formula & symmetry & theory & result \\
\hline
SrAg(SeO3)2 & C2/c & r2SCAN & magnetic moment per atom 0.00 Bohr magnetons per atom \\
triclinic CrFeSr$_{2}$O$_{6}$ & P1 & HSE06 & calculated direct gap E$_{g}$^dir 1.65 eV \\